crystal & symmetry & functional & ΔH_f [eV/atom] & expt. \\
\hline
hexagonal GeSb4Te7 & P-3m1 & r2SCAN+rVV10 & -0.1 & formation enthalpy -135.32 kJ/mol (layered tetradymite-like, 298 K, silver-saturated, extrapolated from 455-505 K, EMF of galvanic cells) \\